Q: What does r2SCAN give for Nb substituting for Hf (site 2 of 2) in Hf3ZrO8 (I-42m) (1 in 12)?
A: The cell parameter a is 5.067 angstrom, the unit-cell parameter c is 10.41 angstrom, the ⟨dNN⟩ (dopant site, 4-fold coordination) is 2.003 angstrom and the relative variation of the volume per atom is -0.133 %.

Task: estimate the HSE06 result for a P atom occupying a N lattice site (next to 4 Hf and 2 Zr) in tetragonal NbZr2Hf2N5 (I4mm, No. 107) (1-in-25 replacement).
Answer: DOS near EF (about ±0.4 eV) 0.251 states/eV per atom

Task: estimate the PBEsol result for rhombohedral Au2Mn21C6 (R3m, No. 160) (distant pair) (remark: doubtful).
Answer: cell parameter a 7.389 angstrom, unit-cell parameter c 17.88 angstrom and minimum distance between the two gold atoms 4.310 angstrom

Q: What does optB88-vdW give for an Au atom occupying an Ir lattice site in hexagonal Ir3Ru3V2 (P-6m2, No. 187) (1-in-9 replacement) (remark: doubtful: it includes the strain energy of another functional's geometry)?
A: The substitutional energy is 1.13 eV.

Task: estimate the PBEsol result for a neutral Ba vacancy defect in tetragonal SnPd2BaSb (P4/nmm, No. 129) (supercell of 30 atoms).
Answer: DOS near EF (about ±0.4 eV) 0.545 states/eV per atom

Q: What does r2SCAN give for a neutral C vacancy defect in monoclinic Sc4GeCBi (P2_1/m, No. 11) (supercell size: 28 atoms, reference: pure elements)?
A: The E_f is 2.35 eV.

Task: estimate the PBEsol+DMFT result for tetragonal Al3Ni2Ta (P4/mmm, No. 123).
Answer: largest lasting magnetic moment of any d shell in the paramagnetic regime 0.035 μB, largest unscreened (instantaneous) d-shell local moment 0.924 μB and effective mass enhancement 1.093

Task: estimate the MACE-MPA-0 (machine-learned potential) result for KAgRuCl6 (P312).
Answer: G_VRH 3.78 GPa, VRH Young's modulus 10.22 GPa, c11 23.91 GPa, c12 14.71 GPa, c13 7.01 GPa and c33 11.54 GPa

Task: estimate the r2SCAN result for As substituting for Pt in L12 FePt3 (Pm-3m) (1 in 24) (remark: not the ground state).
Answer: DOS near EF (about ±0.4 eV) 0.785 states/eV per atom, spin polarization around the Fermi energy -45.53 %, total spin magnetic moment of the cell 37.56 μB and largest atomic spin magnetic moment 3.605 μB

Task: estimate the HSE06 result for CoAl (P3m1).
Answer: DOS near EF (about ±0.2 eV) 0.254 states/eV per atom, spin polarization around the Fermi energy 13.69 % and largest atomic spin magnetic moment 1.924 μB

Q: What does PBEsol give for a neutral Si vacancy (site 6 of 6) in Ge5Si9C2 (Pmm2) (32-atom cell, from the pure elements)?
A: The E_f is 2.56 eV.

Task: estimate the HSE06 result for monoclinic BiAlCa2O6 (P2_1/c, No. 14).
Answer: minimum nearest-neighbour distance 1.929 angstrom

Task: estimate the r2SCAN result for a neutral Hf vacancy defect in orthorhombic Zr5HfN3 (Cmmm, No. 65) (supercell size: 36 atoms, reference: pure elements).
Answer: E_f 4.13 eV

Q: What does MS1 give for rhombohedral Ni5Ba6O15 (R32, No. 155)?
A: The largest atomic spin magnetic moment is 1.656 μB.

Q: What does HLE17 give for triclinic Sn4Sb2Te5Se3 (P1, No. 1)?
A: The DOS near EF (about ±0.4 eV) is 0.406 states/eV per atom.

Task: estimate the HSE06 result for the (11-20) surface of Cs3RbK2Sb2 (P3m1) (9.2 Å film) (remark: doubtful: it includes the strain energy of another functional's geometry).
Answer: E_surf 0.23 J m⁻²

Q: What does r2SCAN give for tetragonal NiMnN2 (I-42d, No. 122)?
A: The volume is 9.6 A^3/atom.

Task: estimate the PBEsol result for the (11-20) surface of GeHfO3 (R3m) (8.6 Å film).
Answer: E_vac − E_VBM 5.83 eV

Task: estimate the mBEEF result for rhombohedral Cu4ZrMg3 (R-3m, No. 166).
Answer: DOS near EF (about ±0.4 eV) 0.420 states/eV per atom

Q: What does r2SCAN give for the (10-10) facet of hexagonal Zn5Pd (P-62m, No. 189) (film 16.3 angstroms in thickness)?
A: The E_surf is 0.98 J m⁻².

Q: What does r2SCAN give for tetragonal Zn4HgTe5 (I-4m2, No. 119)?
A: The ΔEf is -0.48 eV per atom.

Q: What does HSE06 give for trigonal AlNiPdHf (P-3m1, No. 164) (remark: doubtful: it includes the strain energy of another functional's geometry)?
A: The ΔEf is -0.81 eV per atom.

Task: estimate the r2SCAN-L result for orthorhombic Ga4Al4Ti4Cd3Li (Fmm2, No. 42).
Answer: DOS near EF (about ±0.4 eV) 0.369 states/eV per atom

Task: estimate the PET-MAD-S 1.6 (machine-learned potential) result for tetragonal Sn4PtPd (P4/mmm, No. 123).
Answer: B0 80 GPa